DFT results

Ga5N3As2 (R3m), at 5 GPa / MACE-MPA-0 (machine-learned potential) (remark: doubtful: it relaxed to a cell whose proportions differ from the given one's by over 8%) / average volume per atom: 15 Å³/atom
rhombohedral Al₄InPAs₄ (R3m, rhombohedral), +1.5% uniaxial strain along [0001], other dimensions held / DFT (r2SCAN) (remark: without LO-TO splitting) / highest phonon wavenumber at q = 0 (without LO–TO splitting): 427 cm⁻¹
rhombohedral RuLaBa₂O₆ (R3̄, rhombohedral) / hybrid DFT (HSE06) (remark: not the ground state) / net magnetic moment μ: 0.3 μB per atom
SrCaAgAs (F-43m) / DFT (r2SCAN) / average volume per atom: 26 Å³/atom
tetragonal CdNaRbTe₂ (I4̄m2, tetragonal) / TPSS / conduction-band effective mass: 0.17 m0
tetragonal Pt₃Hf₃Ge₂C (I4̄m2, tetragonal) / DFT (r2SCAN) (remark: without LO-TO splitting) / highest phonon wavenumber at q = 0 (without LO–TO splitting): 249 cm⁻¹
TiSn2Se6 (C2/m), -1.2% uniaxial strain along [010] / rVV10 / lowest optical phonon frequency at Γ (imaginary shown as negative): -77.49 cm⁻¹
trigonal Al₃Ga₃P₂Sb₄ (P3m1, trigonal), +1.5% uniaxial strain along [11-20], other dimensions held / DFT (r2SCAN) / mean NN distance: 2.522 Å / distance from aluminum to the closest atom in its first coordination shell: 2.390 Å / longest Al–X distance (X = first-shell neighbor): 2.684 Å
tetragonal GdTeF (P4/nmm, tetragonal) / PBEsol+U / net magnetic moment μ: 2.3 μB per atom
tetragonal NbZrAs (I4/mmm, tetragonal), on the lattice of ZrNbSb / DFT (r2SCAN) / mean NN distance: 2.909 Å / mean bond length between the As site and its 9 nearest neighbours: 2.925 Å
Fe3Se (Cmcm) / WC / net magnetic moment μ: 2.0 μB per atom
tetragonal Sn₃NiCa (I4mm, tetragonal) / DFT (PBEsol) (remark: without LO-TO splitting) / highest phonon wavenumber at q = 0 (without LO–TO splitting): 243 cm⁻¹